compound & space group & system & functional & remark & ¹⁷⁷Hf Fermi contact hyperfine interaction [MHz] & axial part (A∥ − A_iso)/2 of the ¹⁷⁷Hf hyperfine tensor [MHz] \\
\hline
monoclinic HfO2 & P2_1/c, no. 14 & interstitial iridium, charge 0, spin 1/2, about C1 symmetry, nucleus: Hf with 7 O at 2.11 to 2.25 Å and 1 Ir at 2.51 Å, 2.51 Å from the atom with the most spin & DD-PBE0 on HSE06 geometries & hardly checked against measurements for such a metal; this charge is never the stable one; the isotropic part lacks core polarization & -11.9 & -0.82 \\